With r2SCAN, we obtain for the (10-11) surface of ScTa4C5 (R-3m) (ending in C over Ta, C, C, Ta and Ta) an electron work function of 5.41 eV.

With r2SCAN, we obtain for the (11-23) surface plane of Sr$_{3}$BiO$_{6}$ (R-3, No. 148) (2 O termination above SrO) an electron work function of 4.34 eV.

With r2SCAN, we obtain for the (101) surface of Cu2MnAlSe4 (I-4) (ending in half a plane of Cu over Se and Mn) an electron work function of 5.46 eV.

With r2SCAN, we obtain for the (001) surface plane of Zr$_{4}$GeN$_{2}$ (Cmcm, No. 63) (ZrGe termination above Zr) an electron work function of 3.68 eV.

With r2SCAN, we obtain for the (100) surface plane of Ni$_{2}$CuZn$_{3}$ (P4/mmm, No. 123) (half a layer of Zn termination above Ni$_{2}$Cu) an electron work function of 4.28 eV.

With r2SCAN, we obtain for the (0001) surface plane of hexagonal Laves phase HfFe$_{2}$ (half a layer of Hf termination above Fe) an electron work function of 3.84 eV.

Calculations on the (100) surface plane of YScPt$_{2}$Ga$_{4}$ (Amm2, No. 38) (Ga termination above YPt) with r2SCAN yield an electron work function of 4.19 eV.

Calculations on the (10-1) surface plane of Ti$_{4}$CN$_{3}$ (P2/c, No. 13) (Ti$_{4}$CN$_{3}$ termination above Ti$_{4}$CN$_{3}$) with r2SCAN yield an electron work function of 3.06 eV.

Calculations on the (10-11) surface of Ca4Ag3Bi (R-3m) (ending in Ca over Ag) with r2SCAN yield an electron work function of 2.75 eV.

With r2SCAN, we obtain for the (100) surface plane of ScRe$_{2}$O$_{6}$ (P2$_{1}$/c, No. 14) (half a layer of O termination above O and Re) an electron work function of 6.17 eV.

With r2SCAN, we obtain for the (011) surface plane of Ru$_{7}$IrO$_{16}$ (Immm, No. 71) (half a layer of Ru termination above O and IrO$_{2}$) an electron work function of 5.19 eV.

Calculations on the (011) surface plane of Mg$_{5}$In$_{6}$Sn (Immm, No. 71) (Sn termination above In) with r2SCAN yield an electron work function of 4.12 eV.